r2SCAN on HSE06 geometries run on bixbyite In2O3 (Ia-3), Mn on In's site, charge +1, spin 3/2, on the In site with 6 O at a mean 2.18 Å, about S6 symmetry, nucleus: In with 6 O at 2.12 to 2.28 Å, 3.31 Å from the atom with the most spin, mean of 6 alike finished: ¹¹⁵In nuclear quadrupole coupling constant = 146 MHz, spin-up minus spin-down electron count in the atom's Voronoi cell = 0.006 electrons
r2SCAN on HSE06 geometries run on InGaZnO4 (P2/m), V_Zn-V_Zn, Ga and Zn ordered in rows, charge -1, spin 1/2, about C1 symmetry, nucleus: In with 5 O at 2.09 to 2.18 Å, 3.23 Å from the atom with the most spin finished: ¹¹⁵In nuclear quadrupole coupling constant = 259 MHz, spin-up minus spin-down electron count in the atom's Voronoi cell = 0.002 electrons